Formula & Space group & Case & Theory & Result \\
\hline
tetragonal La2Pt2In & P4/mbm & (100) face, 7.8 Å thick & r2SCAN meta-GGA & surface energy per unit area 1.27 J/m² \\
monoclinic Pb3Zr2SnO9 & Cm & - & MACE-MPA-0 (machine-learned potential) & GH 48.46 GPa; VRH Young's modulus 127.3 GPa; maximum phonon frequency at Γ (simulation cell) 722.8 cm^-1; isotropic Poisson ratio (VRH) 0.314; polycrystalline longitudinal sound velocity 4.763 km s⁻¹; transverse elastic wave velocity in the polycrystal 2.481 km s⁻¹ \\
monoclinic Na5PuO6 & C2/m & - & B3PW91 & calculated maximum gap around the Fermi energy 3.744 eV; calculated electronic gap between occupied and empty levels 3.744 eV; largest on-site spin moment 1.467 Bohr magnetons \\
tetragonal Sr2Ta5O9 & P4/mmm & Ar_i^0 defect, 32 atoms per supercell & r2SCAN meta-GGA & largest displacement magnitude among host-lattice atoms 0.785 Å \\